Simulation summary

Compound; Space group; Theory; Reflectance at 450 nm [%]; Reflectance at 550 nm [%]; Reflectance at 633 nm [%]; Reflectance at 650 nm [%]
La3Cu2Si4; C2/m; r2SCAN meta-GGA; 42; 44; 47; 48
tetragonal ordered Zr0.8Ti0.2Rh; P4/mmm, No. 123; r2SCAN meta-GGA; 44; 46; 51; 52
NiCu5Zn; Cm; r2SCAN meta-GGA; 61; 66; 68; 69
tetragonal ordered Ba0.5Sr0.5IrN; P-4m2, No. 115; r2SCAN meta-GGA; 39; 37; 56; 57